Compound	Case	Theory	Remark	Length of the new Si-Ge bond in the product [Å]	Length of the new Cl-Si bond in the product [Å]
p(2×2) asymmetric-dimer structure of clean Si0.5Ge0.5(100)	reaction SiH2Cl2 → SiH2Cl* + Cl*, simulation cell cross-section 1.22 nm²	r2SCAN+rVV10	one random arrangement of the alloy	2.37	2.10